Simulation summary

Calculations on hexagonal ReB₂ (ε = +2% along [11̄00], all other strain components zero) with DFT-r2SCAN yield a DOS near EF (about ±0.2 eV) of 0.198 states/eV per atom, a strain energy of 7.328 meV atom⁻¹ and a σ_uniaxial (tensile > 0) of 12.68 GPa.
Calculations on orthorhombic NbTiGe₄ [#22] with DFT-r2SCAN yield a DOS near EF (about ±0.2 eV) of 0.340 states/eV per atom.
With DFT-r2SCAN, we obtain for cubic RuSnBa₂O₆ [#225] a DOS near EF (about ±0.2 eV) of 0.474 states/eV per atom, a spin polarisation of the electronic states near the Fermi level of -91.75 % and a largest on-site spin moment of 1.511 μ_B.
Calculations on cubic NiSi₂ [#225] with DFT (LDA) yield a DOS near EF (about ±0.2 eV) of 0.295 states/eV per atom and a mean magnitude of the group velocity on the Fermi surface of 6.776 10⁵ m/s.
With DFT-r2SCAN, we obtain for a two-dimensional structure of TiGePTe₂ (isotropic in-plane strain of -2%) a DOS near EF (about ±0.2 eV) of 0.417 states/eV per atom.
With DFT-PBEsol, we obtain for orthorhombic Sn₈AuPd [#21] (ε = +1.6% along [010], all other strain components zero) (remark: doubtful) a DOS near EF (about ±0.2 eV) of 0.438 states/eV per atom and a strain energy of 1.546 meV atom⁻¹.
With DFT-PBE, we obtain for tetragonal Bi₂LaLi [#129] (+0.75% axial strain in the [110] direction) (remark: doubtful) a DOS near EF (about ±0.2 eV) of 0.331 states/eV per atom.
With WC, we obtain for rhombohedral Hf₂BO [#166] a DOS near EF (about ±0.2 eV) of 0.306 states/eV per atom and a mean magnitude of the group velocity on the Fermi surface of 6.521 10⁵ m/s.